crystal; system; method; remark; intrinsic-atomic-orbital (IAO) charge of In (ground state) [e]
amorphous InGaZnO₄ with an amorphous Al₂O₃ overlayer; "In atom (bonded to 5 O at 2.04 to 2.46 Å; 2.9 Å from the defect's centre; 1.0 Å into the amorphous InGaZnO4 from the interface) at an O vacancy with added H (charge +3; 1.6 Å into the amorphous InGaZnO4 from the interface) in a stack"; HSE06; "one small model of the interface; includes a wider rearrangement of the stack; an unsure alignment; atoms move off their sites; the passivant doesn't stay bonded at the defect"; 1.27